Simulation summary

When N_O (site 1 of 2) in sodium peroxide (space group P31m) (site fraction 1/18) is calculated with DFT (r2SCAN), the unit-cell parameter a is 6.161 angstrom, the lattice parameter c is 4.444 angstrom, the average distance from the impurity site to its closest neighbour is 1.424 angstrom and the volume change per atom is 0.977 %. When pyrite-type CdS2 (space group Pa-3) is calculated with DFT-PBEsol, the unit-cell parameter a is 6.290 angstrom, the calculated density is 4.711 g cm⁻³, the mean nearest-neighbour (NN) spacing is 2.282 angstrom and the shortest nearest-neighbor distance is 2.081 angstrom. When CdS2 (Pa-3) is measured, a = 6.303 Å (pyrite). When Au_Pt in Ir3Pt (space group Cmmm) (site fraction 1/8) is calculated with DFT-PBE, the unit-cell parameter a is 5.506 angstrom, the lattice parameter b is 7.792 angstrom, the lattice parameter c is 2.767 angstrom, the ⟨d_NN⟩ (dopant site, 12-fold coordination) is 2.783 angstrom and the volume change per atom is 0.407 %. We ran DFT-PBEsol on Si4TaZr (space group F222) and found that its unit-cell parameter a is 4.927 angstrom, its lattice parameter b is 8.442 angstrom, its lattice parameter c is 8.751 angstrom, its calculated density is 7.016 g cm⁻³, its mean nearest-neighbour (NN) spacing is 2.586 angstrom and its average distance from Ta to its 10 nearest neighbors is 2.754 angstrom. When a 2D slab of STeW is calculated with DFT-PBE, the unit-cell parameter a is 3.367 angstrom, the mean nearest-neighbour (NN) spacing is 2.538 angstrom, the thickness t measured between outermost atomic centres is 3.392 angstrom and the average distance from W to its 6 nearest neighbors is 2.585 angstrom. We ran rev-vdW-DF2 on NbSSe3W (space group P3m1) and found that its unit-cell parameter a is 3.336 angstrom and its lattice parameter c is 12.79 angstrom. We ran DFT-PBE on a 2D slab of Ga2SSe and found that its unit-cell parameter a is 3.723 angstrom, its mean nearest-neighbour (NN) spacing is 2.428 angstrom, its thickness t measured between outermost atomic centres is 4.722 angstrom and its average distance from Ga to its 4 nearest neighbors is 2.438 angstrom. When N_Se in MoS3SeW (space group P3m1) (site fraction 1/4) is calculated with PBE+D3(BJ), the unit-cell parameter a is 3.162 angstrom, the lattice parameter c is 12.24 angstrom, the ⟨d_NN⟩ (dopant site, 3-fold coordination) is 1.991 angstrom and the volume change per atom is -1.501 %. When Mo3Te8W (space group Pm) is calculated with PBE+D3(BJ), the unit-cell parameter a is 6.311 angstrom, the lattice parameter b is 3.469 angstrom, the lattice parameter c is 13.28 angstrom and the conventional unit-cell parameter β is 94.17 deg. We ran DFT-PBEsol on Te substituting for Sb in Al4Sb3As (space group P-43m) (1 in 12) and found that its unit-cell parameter a is 6.053 angstrom, its ⟨d_NN⟩ (dopant site, 4-fold coordination) is 2.737 angstrom and its volume change per atom is 0.322 %. When Bi_Ge in CeCu2Ge2 (space group I4/mmm) (with 10% bismuth) is calculated with DFT-PBEsol, the unit-cell parameter a is 4.138 angstrom, the lattice parameter c is 10.18 angstrom, the ⟨d_NN⟩ (dopant site, 5-fold coordination) is 2.678 angstrom and the volume change per atom is 3.471 %. We ran DFT-PBE on Fe substituting for Ni in Ni2AlO4 (space group I41/amd) (1 in 8) (remark: not the ground state) and found that its unit-cell parameter a is 5.751 angstrom, its lattice parameter c is 8.332 angstrom, its ⟨d_NN⟩ (dopant site, 6-fold coordination) is 2.032 angstrom and its volume change per atom is 1.005 %.